First-principles data

the gas-phase dissociative electron attachment e⁻ + Ge(SiCl3)Cl3 → Ge(SiCl3)Cl2⁻ + Cl; B2GP-PLYP-D3(BJ)//ωB97X-D3(BJ) (remark: not checked against measurements); reaction threshold energy from thermochemistry at 0 K 0.18 eV
β-Si3N4(0001) substrate with reactive-site densities of 6.0 NH2/nm² and 6.0 NH/nm², reaction N-Si(SiCl3)Cl2* + NH3 → N-Si(SiCl3)Cl(NH2)* + HCl (co-reactant's ligand exchange; following N-H* + Si2Cl6 → N-Si(SiCl3)Cl2* + HCl; the grafted Si is bonded to one NH of the surface; SiCl3 = trichlorosilyl), 1.50 nm² cell; r²SCAN+rVV10 (remark: not checked against measurements); E_ads of the unreacted molecule (negative = bound) -0.59 eV; energy change on going from the separated reactants to the separated products 0.40 eV; energy change from the separated reactants to the separated products, at the energetically preferred site found 0.25 eV; reaction energy ΔE, separated reactants → adsorbed products (before desorption) 0.00 eV; E_des of the gaseous product 0.40 eV
Sn in place of one Rh atom 2.2 Å below the stepped Rh(211) surface; rev-vdW-DF2; height of the tin atom over the uppermost atoms of the pristine surface -2.19 Å; displacement Δr of Sn from its nominal lattice site 0.04 Å; closest tin–rhodium contact distance 2.66 Å; Bader charge of the tin atom 0.90 e; greatest distance moved by a host atom 0.09 Å
the gas-phase ion-pair formation e⁻ + Cu(dmap)2 → Cu(dmap)⁻ + dmap⁺ (rearranged) + e⁻, dmap: 1-dimethylamino-2-propoxo; B2GP-PLYP-D3(BJ)//ωB97X-D3(BJ) (remark: not checked against measurements); reaction threshold energy from thermochemistry at 0 K 7.62 eV
α-cristobalite SiO2(101) with 4.9 single silanols per nm², band of the O-H stretch of hydrogen-bonded OH bonded to Hf and Si (one mode per cell) at the reacting site before the step O-HfCl3* + N2H4 → O-HfCl2(NHNH2)* + HCl (earlier: HfCl4 binds at O-H and loses Cl as HCl), 1.6 nm² cell; r²SCAN+rVV10 (remark: not checked against measurements); surface-normal component of the infrared intensity per cell 0.1 km/mol
hydroxylated β-Ga2O3(010) at a terminal OH coverage of 5.8 nm⁻² and a bridging OH coverage of 5.8 nm⁻², surface O atom (bonded to 4 Ga; 3.3 Å below the surface's top heavy atom; one of 4 alike); HSE06 ΔSCF on r²SCAN+rVV10 geometries (remark: its lab check passed, but had no case like this); binding energy Eb of the oxygen 1s level with respect to the vacuum level on a scale anchored to one measured peak 535.93 eV; oxygen 1s core-electron binding energy shift (ΔCEBE) from the same level in the substrate 0.17 eV
atomic O adsorbed on Ir(111) precovered with 1.9 (EtCp) per nm², 1.61 nm² cell; RPBE//rev-vdW-DF2 (remark: the same calculation in rev-vdW-DF2 missed its lab check on clean surfaces); energy of formation from H2O(g) and H2(g) 0.96 eV
oxygen atom transfer from the adsorbed CH(O)CHCHCHCH ring to the Ru(0001) surface to leave adsorbed Cp; harmonic transition-state theory on optB88-vdW//rev-vdW-DF2 (remark: the same calculation in rev-vdW-DF2 missed its lab check on barriers); lg(k_fwd/s⁻¹) at 200 °C 10.8; lg(k_fwd/s⁻¹) at 300 °C 11.2; lg(k_fwd/s⁻¹) at 400 °C 11.4; log10 of the site-normalized backward rate constant in s⁻¹ at unit coverages, 300 °C -2.8
a-In–Ga–Zn–O with cation ratio In:Ga:Zn = 2:1:2, O atom (neighbours Ga at 1.86 Å (which has 4 O), Ga at 2.04 Å (5 O), Zn at 2.12 Å (4 O), In at 2.24 Å (6 O)), defect-free, quenched sample 2, 1 eV broadening, energy scale calibrated to ZnO's measured peak; LAK with a full core hole on r²SCAN geometries (remark: not checked against measurements; a learned potential made the glass); O K-edge absorption cross section at the 1st of 2 peaks 1.35 Mb; X-ray absorption cross-section σ at the 2nd of 2 O K-edge peaks 0.49 Mb
TiN(001)/m-ZrO2(010)/TiN(001) stack with 5.5 extra O atoms per nm², Ti atom (bonded to 3 O at 1.88 to 2.54 Å and 4 N at 1.97 to 2.38 Å; 2.4 Å from the defect's centre; in the electrode's outer plane) at an N vacancy (in the electrode's outer plane) in a stack; r²SCAN ΔSCF (remark: atoms' shifts narrowly missed their lab check; one small model of the interface; includes a wider rearrangement of the stack; atoms move off their sites); Ti 2p core-level shift relative to the same atom in the defect-free structure -0.03 eV
otherwise H-passivated Si(001)-(2×1) surface, band of the twist of SiH2 bonded to C and Cl (one mode per cell) at the reacting site after the step SiH2Cl2(g) → SiH2Cl* + Cl* (at the two atoms of one dimer (bare Si and bare C)), 2.4 nm² cell; DFT-PBEsol (remark: the product may have lower forms); harmonic vibrational frequency 716 cm⁻¹
gaseous TeCl(SMe), name: chloro(methanethiolato)tellurium; PBE0-D3(BJ)//ωB97X-D3(BJ) (remark: not checked against measurements); first vertical ionization energy 8.46 eV; adiabatic ionization potential 8.21 eV; EA_v 0.60 eV; EA_adiab 1.85 eV; anion vertical electron detachment energy (VEDE) 3.14 eV